Task: estimate the r²SCAN result for a neutral iodine vacancy in a sheet of Ac1 I1 Tl1 (supercell of 24 atoms) (remark: doubtful).
Answer: E<sub>vac</sub> − E<sub>VBM</sub> 3.71 eV

Task: estimate the PBEsol+D3 result for the (11-20) surface plane of trigonal lutetium oxyselenide (space group P-3m1, No. 164) (7.4 Å thin film).
Answer: E<sub>vac</sub> − E<sub>VBM</sub> 4.28 eV

Task: estimate the HSE result for the (100) surface plane of layered perovskite NaLaTiO<sub>4</sub> (9.4 Å thin film).
Answer: E<sub>vac</sub> − E<sub>VBM</sub> 5.61 eV

Task: estimate the r²SCAN result for a (110) film of BaPdS2 (about 11 Å thick).
Answer: E<sub>vac</sub> − E<sub>VBM</sub> 3.34 eV